First-principles data

amorphous phase of InGaZnO₄ (270 K/ps quench), O atom (bonded to 2 Ga and 1 Zn at 1.83 to 1.97 Å), defect-free, quenched sample 4 by r2SCAN with semicore states (remark: such values missed their lab check; a learned potential made the glass) => quadrupole coupling C_Q of ¹⁷O 5.98 MHz
non-crystalline In-Zn oxide of metal composition In:Zn = 1:5, O atom (bonded to 4 Zn; 2.38 Å from the defect) at interstitial H (charge +1; as a hydroxyl; nearest metals Zn at 2.3 Å, Zn at 2.4 Å, Zn at 2.4 Å, Zn at 2.5 Å and Zn at 2.9 Å) by r2SCAN meta-GGA (remark: such values missed their lab check; a learned potential made the glass; includes a lasting rearrangement of the glass; the sign means little, as η is near 1) => quadrupole coupling C_Q of ¹⁷O -1.99 MHz, field-gradient asymmetry η 0.97
amorphous InGaZnO_x (In/Ga/Zn molar ratio 2/2/1), O atom (bonded to 1 In, 1 Ga and 1 Zn; 3.48 Å from the defect) at interstitial H (charge -1; as a hydroxyl; nearest metals Zn at 2.5 Å, Ga at 2.5 Å, In at 2.8 Å, Zn at 2.8 Å and In at 3.0 Å) by LAK on r2SCAN geometries (remark: such values missed their lab check; a learned potential made the glass; metals trap two of the electrons, and in HSE06 such forms are almost never as stable as charge +1) => quadrupole coupling C_Q of ¹⁷O 5.07 MHz